At the PBEsol level, NaSbN2 (I-42d) shows a hole mass (harmonic mean over directions) of 0.485 m_e, a shear modulus (Hill average) of 31.57 GPa, a Young's modulus (Hill average) of 81.71 GPa, an elastic constant C11 of 145.3 GPa, an elastic constant C12 of 35.68 GPa and an elastic constant C13 of 55.47 GPa.